Mn2Fe4Co(11-20) in R3m, t_film = 6.1 Å by r2SCAN+rVV10 -> work function φ 3.90 eV
ordered ZrIn0.5Al0.5(110) in Pmmm, t_film = 10.0 Å by SG4 -> work function φ 4.08 eV
LaYBi(100) in P4/nmm, t_film = 6.9 Å by HSE06 -> work function φ 3.10 eV
SrCa2Au3 in P4/mmm, (110) surface, 10.3 Å film by r2SCAN -> work function φ 2.66 eV
RuZn4(110) in I4/m, t_film = 8.8 Å by rev-vdW-DF2 -> work function φ 3.64 eV
Pd2Ge3(001) in Pnma, t_film = 12.6 Å by vdW-DF2 -> work function φ 4.80 eV
ZrAu2Al(10-10) in P63/mmc, t_film = 7.6 Å by r2SCAN -> work function φ 4.23 eV
Pt2Ni3Sn4 in P3m1, (11-20) surface, 8.3 Å film by r2SCAN -> work function φ 4.62 eV
Nb5Bi(100) in Cmmm, t_film = 9.2 Å by AM05 -> work function φ 3.99 eV
ordered MoSi1.5Ge0.5(010) in Amm2, t_film = 9.1 Å by r2SCAN -> work function φ 4.16 eV
ZrTaSi(100) in P4/nmm, t_film = 3.8 Å by HSE06 -> work function φ 3.67 eV
Sc2ZrZn(110) in P4/mmm, t_film = 6.8 Å by HSE06 -> work function φ 3.40 eV
Mg4NbPd5(101) in P4/mmm, t_film = 8.7 Å by PBEsol -> work function φ 3.88 eV
BaLaTe2(11-20) in R-3m, t_film = 7.0 Å by r2SCAN -> work function φ 2.54 eV
PtPdSi2(010) in P21/m, t_film = 5.3 Å by PBEsol -> work function φ 4.78 eV
Mg4Zr5(100) in I4/mmm, t_film = 18.8 Å by vdW-DF3-opt1 -> work function φ 3.49 eV
CaZnGa3, (100) film, about 8 Å thick, with Sr for the outermost Ca by LDA -> work function φ 3.65 eV
FePd3Cu(100) in Cmcm, t_film = 5.8 Å by HSE06 -> work function φ 4.62 eV
ordered Hf0.5Zr1.5Au(110) in P4mm, t_film = 9.2 Å by r2SCAN -> work function φ 3.84 eV
CaNbRh2, slab model of the (110) surface, approximately 9 Å thick, indexed in the ordered unit cell, with Li on the outermost Ca sites by r2SCAN -> work function φ 4.03 eV
Cr2RhN in R3m, (11-20) surface, 8.0 Å film by r2SCAN -> work function φ 4.39 eV
SrMgZnGe2(100) in I-4m2, t_film = 4.4 Å by SG4 -> work function φ 2.87 eV
Nb2MoGa2(100) in P4/mbm, t_film = 6.7 Å by HISS -> work function φ 4.32 eV
SnBiSbTe4, Ge substituting for Bi in a sheet, 1 in 4 by SG4 (remark: doubtful) -> work function φ 4.87 eV
MgY4Zn2Al(10-10) in R-3m, t_film = 5.9 Å by HSE06 -> work function φ 3.29 eV
Ni8Ga2Sb, slab model of the (001) surface, roughly 11 angstroms thick, using the ordered phase's crystallographic axes by r2SCAN -> work function φ 4.55 eV
Ta4MoCr in P4/mmm, (110) surface, 8.9 Å film by r2SCAN -> work function φ 4.71 eV
HfAu5 in Cmmm, (010) surface, 18.1 Å film by PBEsol -> work function φ 5.08 eV
BaAg2Al2(100) in I4/mmm, t_film = 8.9 Å by mBEEF -> work function φ 3.25 eV
Ir2NiO6(100) in P42/mnm, t_film = 6.6 Å by BEEF-vdW -> work function φ 6.62 eV
TiVAl2(110) in P4/mmm, t_film = 5.8 Å by r2SCAN (remark: doubtful) -> work function φ 4.22 eV
SrRhGa in P4/nmm, (101) surface, 11.2 Å film by r2SCAN -> work function φ 3.81 eV